Formula & Symmetry & System & Functional & Remark & Result \\
\hline
Ni & Fm-3m & interstitial hydrogen, ferromagnetic, under 1 bar of H2, if no compound forms & RPBE & - & log10 of the hydrogen solubility (atoms per host atom) at 100 °C -6.1; log10 of the hydrogen solubility (atoms per host atom) at 400 °C -4.8; log10 of the hydrogen solubility (atoms per host atom) at 800 °C -4.2 \\
V & Im-3m & interstitial hydrogen, under 1 bar of H2, if no compound forms & r2SCAN & run without spin, though r2SCAN would give the crystal moments; beyond the dilute limit, so only a formal value & log10 of the hydrogen solubility (atoms per host atom) at 100 °C 2.6; log10 of the hydrogen solubility (atoms per host atom) at 400 °C 0.2; log10 of the hydrogen solubility (atoms per host atom) at 800 °C -1.0 \\
Mo & Im-3m & H trapped at a vacancy, vacancies in equilibrium, under 1 bar of H2, if no compound forms & r2SCAN+rVV10 on rescaled r2SCAN geometries & not checked against measurements & log10 of the hydrogen solubility (atoms per host atom) at 100 °C -38.5; log10 of the hydrogen solubility (atoms per host atom) at 400 °C -22.2; log10 of the hydrogen solubility (atoms per host atom) at 800 °C -14.6 \\
IrAl & Pm-3m & interstitial hydrogen, under 1 bar of H2, if no compound forms & r2SCAN+rVV10 on rescaled r2SCAN geometries & not checked against measurements; the real crystal is probably full of vacancies, unlike this ideal one & log10 of the hydrogen solubility (atoms per host atom) at 100 °C -26.2; log10 of the hydrogen solubility (atoms per host atom) at 400 °C -16.0; log10 of the hydrogen solubility (atoms per host atom) at 800 °C -11.2 \\
Al & Fm-3m & H trapped at a vacancy, vacancies in equilibrium, under 1 bar of H2, if no compound forms & PBEsol on rescaled r2SCAN geometries & not checked against measurements & log10 of the hydrogen solubility (atoms per host atom) at 100 °C -16.1; log10 of the hydrogen solubility (atoms per host atom) at 400 °C -10.0; log10 of the hydrogen solubility (atoms per host atom) at 800 °C -7.2 \\
IrO2 & P42/mnm & interstitial H, under 1 bar of H2, if no compound forms & r2SCAN & not checked against measurements & log10 of the hydrogen solubility (atoms per host atom) at 100 °C -5.6; log10 of the hydrogen solubility (atoms per host atom) at 400 °C -4.7; log10 of the hydrogen solubility (atoms per host atom) at 800 °C -4.3 \\
HfN & Fm-3m & interstitial hydrogen, under 1 bar of H2, if no compound forms & PBEsol on rescaled r2SCAN geometries & not checked against measurements & log10 of the hydrogen solubility (atoms per host atom) at 100 °C -23.7; log10 of the hydrogen solubility (atoms per host atom) at 400 °C -14.8; log10 of the hydrogen solubility (atoms per host atom) at 800 °C -10.7 \\
Ti$_{2}$AlC & P6$_{3}$/mmc & interstitial hydrogen, under 1 bar of H2, if no compound forms & r2SCAN & not checked against measurements & log10 of the hydrogen solubility (atoms per host atom) at 800 °C -2.4 \\
Fe & Im-3m & interstitial hydrogen, ferromagnetic, under 1 bar of H2, if no compound forms & RPBE & - & log10 of the hydrogen solubility (atoms per host atom) at 100 °C -7.2; log10 of the hydrogen solubility (atoms per host atom) at 400 °C -5.2; log10 of the hydrogen solubility (atoms per host atom) at 800 °C -4.3 \\
Ta$_{2}$N & P-31m & interstitial hydrogen, under 1 bar of H2, if no compound forms & r2SCAN & not checked against measurements & log10 of the hydrogen solubility (atoms per host atom) at 100 °C -7.3; log10 of the hydrogen solubility (atoms per host atom) at 400 °C -5.7; log10 of the hydrogen solubility (atoms per host atom) at 800 °C -4.9 \\